Compound  Theory  Remark  Base-10 logarithm of the high-pressure limiting rate constant (in s⁻¹) at 200 °C  Base-10 logarithm of the high-pressure limiting rate constant (in s⁻¹) at 300 °C  Base-10 logarithm of the high-pressure limiting rate constant (in s⁻¹) at 400 °C
gas-phase reaction SiH3(OSiMe3) → SiH2 + SiMe3(OH)  transition-state theory on ωB97M-V//PBE0-D3(BJ)  not checked against measurements  -23.5  -17.0  -12.4
the gas-phase reaction Ga(nPr)3 → GaH(nPr)2 + propene  transition-state theory on ωB97M(2)//PBE0-D3(BJ)  not checked against measurements  -1.9  0.9  2.8
gas-phase reaction Ta(NEtMe)5 → Ta(NHMe)(NEtMe)4 + C2H4  transition-state theory on ωB97M-V//PBE0-D3(BJ)  not checked against measurements  -16.6  -11.4  -7.7
the gas-phase reaction SiH3(NiPr2) → SiH4 + iPrN=CMe2  transition-state theory on r²SCAN-D4//PBE0-D3(BJ)  not checked against measurements  -17.3  -11.9  -8.2